Calculated properties

## Nb₄TiTaGe₄ [P4/m, #83], +0.75% equibiaxial strain in (110)
DFT (r2SCAN) results
density of states within about 0.2 eV of the Fermi level: 0.506 states/eV per atom
energy relative to the unstrained cell: 1.851 meV/atom
mean in-plane stress, positive in tension: 2.507 GPa

## Ga₂Cu₃Ni₃ [Pmmm, #47]
DFT (r2SCAN) results
density of states within about 0.2 eV of the Fermi level: 0.332 states/eV per atom

## AlNbF₅ [Immm, #71], at the lattice parameters of VAlF₅
mBEEF results
remark: doubtful: a missing or small moment may come from starting with too little spin, or none
density of states within about 0.2 eV of the Fermi level: 0.954 states/eV per atom

## NiZr₂As₂ [P6₃/mmc, #194]
DFT (r2SCAN) results
density of states within about 0.2 eV of the Fermi level: 0.192 states/eV per atom
shear modulus (Hill average): 74.06 GPa
Young's modulus (Hill average): 190.3 GPa
elastic constant C11: 261.7 GPa
elastic constant C12: 116.3 GPa
elastic constant C13: 106.4 GPa

## vanadium disulfide [P4₂/mnm, #136]
DFT (r2SCAN) results
density of states within about 0.2 eV of the Fermi level: 0.827 states/eV per atom

## RuCoAg2Al6 [P3m1], -2.4% biaxial strain in the (10-10) plane
hybrid DFT (HSE06) results
density of states within about 0.2 eV of the Fermi level: 0.275 states/eV per atom
energy relative to the unstrained cell: 14.52 meV/atom
mean in-plane stress, positive in tension: -6.194 GPa

## SnHgPb₂TeSe₃ [Pm, #6], pressurized to 1.5 GPa
SCAN results
density of states within about 0.2 eV of the Fermi level: 0.153 states/eV per atom

## Ta2W2Ir [I4/mmm]
vdW-DF3-opt2 results
density of states within about 0.2 eV of the Fermi level: 0.737 states/eV per atom

## In₄NAs₂Sb [R3m, #160], uniaxial [0001] strain of -1%
DFT-PBEsol results
density of states within about 0.2 eV of the Fermi level: 0.115 states/eV per atom
energy relative to the unstrained cell: 0.856 meV/atom
uniaxial stress, positive in tension: -0.978 GPa

## CrMoAs2 [Pmc21]
HSE12s results
density of states within about 0.2 eV of the Fermi level: 0.394 states/eV per atom

## NiCoFe₂Pt [P4mm, #99]
DFT (r2SCAN) results
density of states within about 0.2 eV of the Fermi level: 0.644 states/eV per atom
spin polarisation near the Fermi level: -52.70 %
largest spin moment on one atom: 3.192 μB

## Co₆CrY [P4/mmm, #123]
DFT (r2SCAN) results
remark: doubtful
density of states within about 0.2 eV of the Fermi level: 0.756 states/eV per atom
spin polarisation near the Fermi level: -86.37 %
largest spin moment on one atom: 2.983 μB
orbital moment of the most magnetic element: 0.002 μB

## Al₃AuCoPdHf₃ [P-6, #174]
DFT-PBEsol results
density of states within about 0.2 eV of the Fermi level: 0.367 states/eV per atom

## indium [Fm-3m, #225]
DFT (LDA) results
density of states within about 0.2 eV of the Fermi level: 0.419 states/eV per atom
mean Fermi velocity: 15.24 10⁵ m/s
energy relative to the I4/mmm structure: 0.62 meV/atom

## Ir₄RuFe [P2/m, #10]
rev-vdW-DF2 results
density of states within about 0.2 eV of the Fermi level: 1.016 states/eV per atom
spin polarisation near the Fermi level: 3.48 %
largest spin moment on one atom: 1.851 μB

## IrRu5 [Cmmm], -2% biaxial strain in the (001) plane
DFT (r2SCAN) results
density of states within about 0.2 eV of the Fermi level: 0.946 states/eV per atom
energy relative to the unstrained cell: 21.53 meV/atom
mean in-plane stress, positive in tension: -12.43 GPa

## USiS [P4/nmm, #129], +2.4% equibiaxial strain in (001)
DFT (r2SCAN) results
density of states within about 0.2 eV of the Fermi level: 0.970 states/eV per atom
spin polarisation near the Fermi level: 81.85 %
largest spin moment on one atom: 2.232 μB

## Al₂InLuO₆ [P4/mmm, #123]
TM results
density of states within about 0.2 eV of the Fermi level: 0.093 states/eV per atom

## AgCu3Al3 [R3m]
DFT-PBEsol results
density of states within about 0.2 eV of the Fermi level: 0.336 states/eV per atom

## ZnAg₄Sc₅ [P4/mmm, #123], uniaxial [110] strain of -3%
DFT (LDA) results
density of states within about 0.2 eV of the Fermi level: 0.932 states/eV per atom

## Fe₆BSi₂ [P-62m, #189]
DFT (r2SCAN) results
density of states within about 0.2 eV of the Fermi level: 0.378 states/eV per atom
spin polarisation near the Fermi level: -50.90 %
shear modulus (Hill average): 104.4 GPa
Young's modulus (Hill average): 267.6 GPa
elastic constant C11: 344.2 GPa
elastic constant C12: 156.3 GPa

## Pd₃SrGe [Imma, #74]
DFT-PBEsol results
density of states within about 0.2 eV of the Fermi level: 0.417 states/eV per atom
shear modulus (Hill average): 32.97 GPa
Young's modulus (Hill average): 87.81 GPa
Poisson's ratio (Hill average): 0.332
longitudinal speed of sound in a polycrystal: 4.088 km/s
transverse speed of sound in a polycrystal: 2.052 km/s

## Mg3RuPd2Pb3 [P-62m]
TM results
density of states within about 0.2 eV of the Fermi level: 0.502 states/eV per atom

## SbInPAs [R3m, #160], pressurized to 2 GPa
r²SCAN+rVV10 results
density of states within about 0.2 eV of the Fermi level: 0.173 states/eV per atom
mean Fermi velocity: 5.298 10⁵ m/s